Sn2Ge3C(100) (space group Imm2) (3.9 Å slab) was studied in DFT (LDA), where its surface energy equals 0.66 J/m².

Within DFT-r2SCAN, η-AuSn4(100) (space group Ccce) (9.8 Å slab) is found to have a surface energy of 0.50 J/m².

Within DFT-r2SCAN, InAlAsSb(11-20) (space group R3m) (10.8 Å slab) is found to have a surface energy of 0.51 J/m².

CsCl-type LaTl(110) (11.1 Å slab) was studied in DFT-r2SCAN, where its surface energy equals 0.77 J/m².

Within HISS, RbCuO2(100) (space group Cmcm) (7.3 Å slab) (remark: doubtful: it includes the strain energy of another functional's geometry) is found to have a surface energy of 0.24 J/m².

Within PET-MAD-S 1.6 (machine-learned potential), HgZn4SeTe4(010) (space group Cm) (4.3 Å slab) is found to have a surface energy of 0.26 J/m².

Within DFT-PBEsol, SrSnF6(001) (space group Fm-3m) (17.5 Å slab) is found to have a surface energy of 0.27 J/m².

MgBeZn2Te4(11-20) (space group P3m1) (10.6 Å slab) was studied in MACE-MPA-0 (machine-learned potential), where its surface energy equals 0.15 J/m².

The (110) surface of MnCoO4 (space group Imma) (6.0 Å film) was studied in DFT-r2SCAN, where its surface energy equals 1.19 J/m².

VMoAs4(010) (space group Cm) (6.5 Å slab) was studied in DFT-r2SCAN, where its surface energy equals 1.46 J/m².

InGa2P2Sb(010) (space group Cm) (4.1 Å slab) was studied in PET-OMAD-S (machine-learned potential), where its surface energy equals 0.54 J/m².

The (110) surface of Cr4Al (space group I4/m) (18.1 Å film) was studied in DFT (LDA) (remark: doubtful: it includes the strain energy of another functional's geometry), where its surface energy equals 3.75 J/m².

Within HISS, MgCd2SSe2(010) (space group Cmc21) (3.6 Å slab) (remark: doubtful: it includes the strain energy of another functional's geometry) is found to have a surface energy of 0.33 J/m².

Within DFT (LDA), Sc2ZrIn(100) (space group I-4m2) (6.5 Å slab) (remark: doubtful: it includes the strain energy of another functional's geometry) is found to have a surface energy of 1.63 J/m².

Within DFT-r2SCAN, EuFe2Si2(101) (space group I4/mmm) (7.3 Å slab) (remark: doubtful: it includes the strain energy of another functional's geometry) is found to have a surface energy of 1.54 J/m².

HfAg4Zn5(110) (space group P4/mmm) (8.7 Å slab) was studied in DFT-r2SCAN, where its surface energy equals 1.18 J/m².